Crystal; System; Method; Remark; Electronic energy of the fourth transition state relative to the separated reactants (Si-O breaks) [kJ/mol]; Electronic energy of the product complex relative to the separated reactants [kJ/mol]
NH3-assisted hydrolysis of the Si–O bond in the SiO2 cluster model Si(OSiH3)3-OH in aqueous solution; 3 further explicit waters, etchant at 1 mol/L, associative path; ωB97M-V/SMD//B3LYP-D4; this method missed its lab check; -15.1; -56.9